Simulation summary

When antiperovskite tetramanganese nitride is calculated with PBEsol+DMFT, the largest lasting moment of a d shell in the paramagnet is 3.868 μB and the largest instantaneous moment of a d shell is 3.957 μB.
We ran PBEsol+DMFT on ZrNi12 (C2/m) and found that its largest lasting moment of a d shell in the paramagnet is 0.295 μB and its largest instantaneous moment of a d shell is 1.033 μB.
We ran PBEsol+DMFT on the Fe_Sn defect in stannic sulfide (Fd-3m) (Fe doping level: 6.25%) and found that its largest lasting moment of a d shell in the paramagnet is 2.220 μB and its largest instantaneous moment of a d shell is 2.555 μB.
We ran PBEsol+DMFT on Mn3Fe2Co2 (11-20) (R-3m) (3.6 Å thick film) and found that its largest lasting moment of a d shell in the paramagnet is 3.646 μB and its largest instantaneous moment of a d shell is 3.783 μB.
We ran PBEsol+DMFT on Sc6Ru5Fe (Immm) and found that its largest lasting moment of a d shell in the paramagnet is 1.850 μB and its largest instantaneous moment of a d shell is 2.269 μB.
We ran PBEsol+DMFT on a freestanding sheet of Mn2GeI6 (P-31m) (1 monolayer) (remark: not the ground state) and found that its largest lasting moment of a d shell in the paramagnet is 4.877 μB and its largest instantaneous moment of a d shell is 4.889 μB.
We ran PBEsol+DMFT on the neutral V_Co defect in Fe7Co (I4/mmm) (supercell size: 32 atoms) and found that its largest lasting moment of a d shell in the paramagnet is 2.092 μB and its largest instantaneous moment of a d shell is 2.532 μB.
When the neutral V_Ru defect in Mo2RuNiSi2 (R3m) (supercell size: 24 atoms) is calculated with PBEsol+DMFT, the largest lasting moment of a d shell in the paramagnet is 0.285 μB and the largest instantaneous moment of a d shell is 1.804 μB.